- MgS2(11-20) slab (space group R-3m), 15.9 Å film: r²SCAN computed direct gap E_g,dir 1.516 eV
- ordered Cs0.5Rb0.5O (space group Imm2): mBJ computed maximum gap around the Fermi energy 4.330 eV, computed HOMO-LUMO gap 4.330 eV